- monoclinic ScHf5N5 [C2/m, #12]: r²SCAN, with the LDA for the positron (remark: may be too short) positron bulk lifetime τb 106 ps
- orthorhombic LaMnGe2 [Cmcm, #63]: r²SCAN, with the LDA for the positron positron bulk lifetime τb 171.8 ps
- cubic MgZr3N [Pm-3m, #221]: r²SCAN, with the LDA for the positron positron bulk lifetime τb 170 ps
- orthorhombic La3Sn4 [Cmcm, #63]: r²SCAN, with the LDA for the positron positron bulk lifetime τb 211.9 ps
- rhombohedral CdIn4As4Se [R3m, #160]: r²SCAN, with the LDA for the positron positron bulk lifetime τb 253 ps